[DFT-PBEsol] Bi₂UO₆ in #164, +0.5% isotropic strain within the (0001) plane (remark: without LO-TO splitting): highest-frequency Γ mode without LO–TO splitting = 634 cm-1